Cl solute at the Σ3 (112)[1-10] STGB in fcc Rh, one solute atom per 0.71 nm² by RPBE (remark: the same calculation in r2SCAN missed its lab check) => lowest segregation energy, referenced to a substitutional site in bulk Rh (negative values favour segregation) -1.04 eV
gas-phase dissociation MoO2Cl2(OMe2) → MoO2Cl2 + Me2O by ωB97M-V//ωB97X-D3(BJ) (remark: not checked against measurements) => bond dissociation energy (BDE) at 0 K 0.48 eV
a single Mo adatom at a close-packed step, with Mg in every second site of its edge, of Mo(110) by transition-state theory on r2SCAN+rVV10 (remark: this method missed its lab check on barriers; the adatom is metastable, as it's lower once it enters or rearranges the surface; the slab's magnetism may be an artefact; the added element's arrangement is assumed) => rate constant k(25 °C) per path for descent of the step by hopping 6.2e-23 s⁻¹, rate constant k(100 °C) per path for descent of the step by hopping 7.6e-16 s⁻¹, rate constant k(250 °C) per path for descent of the step by hopping 9.2e-08 s⁻¹, rate constant k(400 °C) per path for descent of the step by hopping 0.0028 s⁻¹
gaseous BH2(OtBu), name: (tert-butoxy)borane by binary-encounter-Bethe (BEB) theory on Hartree-Fock orbitals with an ωB97M-V threshold (remark: not checked against measurements) => Maxwell-averaged electron ionisation rate coefficient ⟨σv⟩ at Te = 2 eV 1.5e-16 m³/s, Maxwell-averaged electron ionisation rate coefficient ⟨σv⟩ at Te = 3 eV 1.6e-15 m³/s, Maxwell-averaged electron ionisation rate coefficient ⟨σv⟩ at Te = 5 eV 1.3e-14 m³/s, Maxwell-averaged electron ionisation rate coefficient ⟨σv⟩ at Te = 10 eV 8.3e-14 m³/s
sapphire (Al2O3), Fe substituting for Al, charge +1, spin 1, about C1 symmetry, nucleus: Fe with 6 O at 1.84 to 1.92 Å, part of the defect and with the most spin by PBEsol on HSE06 geometries => net spin within the atom's Voronoi cell 1.727 electrons
Mo_4 on clean β-Mo2N(001), unreacted with the surface by PBEsol (remark: the same calculation in r2SCAN+rVV10 missed its lab check) => energy of the heaped or upright form less the flat-lying form 1.90 eV
MgO [Fm-3m], vacancy of Mg, charge +1, spin 3/2, about C2v symmetry, nucleus: O with 6 Mg at 2.07 to 2.14 Å, 2.94 Å from the atom with the most spin, mean of 8 alike by r2SCAN on HSE06 geometries (remark: HSE06, which gave the structure, may spread the hole too far) => CQ(¹⁷O) -0.68 MHz, net spin within the atom's Voronoi cell 0.036 electrons
EtCp adsorbed on Al-terminated RuAl(100) by optB88-vdW//rev-vdW-DF2 (remark: the same calculation in rev-vdW-DF2 missed its lab check) => ΔEf [CH4(g)/H2(g) reference] 5.66 eV
diamond-cubic Ge [Fd-3m], C on Ge's site, neutral, 1e20 defects/cm³ by HSE06 (partly with r2SCAN force constants) + T-matrix and Boltzmann transport (remark: the same calculation in r2SCAN missed its lab check) => avg. phonon-defect relaxation rate 1/τ_def (f = 0.5 THz) 0.010 ns⁻¹, avg. phonon-defect relaxation rate 1/τ_def (f = 1 THz) 0.18 ns⁻¹, avg. phonon-defect relaxation rate 1/τ_def (f = 1.5 THz) 1.2 ns⁻¹, avg. phonon-defect relaxation rate 1/τ_def (f = 2 THz) 11 ns⁻¹, avg. phonon-defect relaxation rate 1/τ_def (f = 3 THz) 74 ns⁻¹, avg. phonon-defect relaxation rate 1/τ_def (f = 4 THz) 87 ns⁻¹
clean tungsten (110) surface, inhibitor layer of 1,3-dimethylimidazol-2-ylidene (bound by IMe → C5H7N2* + ½ H2), 1.48 nm² cell by RPBE//r2SCAN+rVV10 (remark: r2SCAN+rVV10 missed its lab check on layers' densities and losses) => stepwise reaction energy per added molecule for a coverage increase from 0 to 0.7 molecules/nm² -1.19 eV, stepwise reaction energy per added molecule for a coverage increase from 0.7 to 1.3 molecules/nm² -1.17 eV, stepwise reaction energy per added molecule for a coverage increase from 1.3 to 2 molecules/nm² -0.27 eV, stepwise reaction energy per added molecule for a coverage increase from 2 to 2.7 molecules/nm² -0.04 eV
gaseous Ir(hfac)(C2H4), name: (ethylene)(hexafluoroacetylacetonato)iridium by PBE0-D3(BJ)//ωB97X-D3(BJ) (remark: not checked against measurements) => vertical ionization potential 7.77 eV, IP_ad 7.68 eV, electron affinity (vertical) 1.48 eV, EA_ad 2.04 eV, vertical detachment energy of the anion 2.38 eV
interstitial H in a stack of amorphous Al2O3 between TiN(001) electrodes, 3.6 Å inside the electrode from interface 2, 8.6×10¹³ per cm² by PBEsol (remark: one site in one model; its own relaxation would lower it; not checked against measurements) => formation energy at the metal gate Fermi level, chemical potential from H2 molecules 2.12 eV
a-SiCN:H with 39 at.% H (modeled as Si36N22C28H54), reaction Si-N + H2 → Si-H + H-N of one molecule with one Si-N bond, at one 1.79 Å bond picked for a low transition state, with the attacked Si bonded to 1 N and 3 C, and the leaving N to 3 Si at angles of 106° and 115° to the bond, at the transition state by r2SCAN+rVV10 (remark: the glass is a bond-switching model; other bonds change too; the highest of 2 saddles) => atoms-in-molecules (AIM) charge on the Si undergoing attack 2.78 e, net Bader charge on the departing N -2.04 e, QTAIM charge of the molecule's attacking H atom -0.69 e, Bader charge on the transferred H atom 0.47 e
hydroxylated monoclinic ZrO2(-111), with 4.5 bridging OH per nm², reaction SiMe3(NMe2) → SiMe3* + NMe2* (SiMe3(NMe2) = (dimethylamino)trimethylsilane), 1.33 nm² cell, gas at 10 Pa by transition-state theory on rev-vdW-DF2//r2SCAN+rVV10 (remark: this method missed its lab check on sticking probabilities; includes a rearrangement of the surface; the saddle may be that of another motion; with estimated vibrations) => base-10 logarithm of the unimolecular rate constant from the adsorbed state in s⁻¹ at 250 °C -0.8
beta-Ga2O3, Cr substituting for Ga, octahedral Ga site, neutral, 3 unpaired electrons, 1e20 defects/cm³, averaged over directions by r2SCAN + T-matrix and Boltzmann transport (remark: this method missed its lab check; leaves out scattering by the defect's spin or reorientation) => thermal conductivity (lattice part, 200 K) 30.6 W m-1 K-1, thermal conductivity (lattice part, 400 K) 13.1 W m-1 K-1, thermal conductivity (lattice part, 600 K) 8.48 W m-1 K-1
TaAs [No. 109], freestanding [100]-oriented nanowire, 1.01 nm in diameter,, 16 atoms per repeat, as Ta8As8 by PBEsol + non-self-consistent spin-orbit coupling on rescaled r2SCAN geometries (remark: partly reconstructed from the ideal cut) => density of states at the Fermi level 0.583 states/(eV atom)